When GeH4 adsorbed on clean Si(100)-(2×2), primitive cell, buckled dimers (non-dissociative adsorption, θ = 0.85 nm⁻²) is calculated with r²SCAN+rVV10 (remark: this method missed its lab check; at best metastable, as a reacted form is lower in r2SCAN+rVV10), the ΔE_ads (negative means binding) is -0.48 eV.
We ran ωB97M-V//r²SCAN+rVV10 on SiH2(NEt2)2 adsorbed on fluorinated α-Al2O3(0001), with 15.3 bridging F per nm² (non-dissociative adsorption, θ = 0.73 nm⁻²) (remark: not checked against measurements) and found that its ΔE_ads (negative means binding) is -0.61 eV.
When H2S adsorbed on α-cristobalite SiO2(101) with 4.9 Si-CH3 per nm² (coverage 0.61 per nm², intact) is calculated with r²SCAN+rVV10 (remark: not checked against measurements), the ΔE_ads (negative means binding) is -0.23 eV.
We ran rev-vdW-DF2//r²SCAN+rVV10 on HfCl4 adsorbed on β-Si3N4(0001) with 6.0 Cl and 6.0 NH per nm² (coverage 0.67 per nm², intact) (remark: not checked against measurements) and found that its ΔE_ads (negative means binding) is -0.29 eV.
We ran RPBE//rev-vdW-DF2 on the CH3C(CH2)CH3 adsorbate on Mo(110) (remark: the same calculation in rev-vdW-DF2 missed its lab check) and found that its binding energy to the surface (negative if bound) is -0.38 eV and its formation energy relative to CH4(g) and H2(g) is 3.30 eV.